Simulation summary

crystal	space group	case	functional	result
HfFeNiSi2	I-4m2	-2.4% uniaxial strain along [001]	AM05	frequency of the lowest Γ-point optical mode (negative values denote imaginary frequencies) 140.6 cm-1
BaSr2O3	Immm, No. 71	-	DFT (PBEsol)	frequency of the lowest Γ-point optical mode (negative values denote imaginary frequencies) -189.2 cm-1; mean electronic dielectric constant ε_∞ 4.101; orientationally averaged refractive index in the long-wavelength limit 2.025
Hf2ZrSSe5	Cm	+1% biaxial strain in the (001) plane	HSE06+D3	frequency of the lowest Γ-point optical mode (negative values denote imaginary frequencies) 56.29 cm-1
BSi2As	I-42d, No. 122	-	PBEsol+D3	frequency of the lowest Γ-point optical mode (negative values denote imaginary frequencies) 145.2 cm-1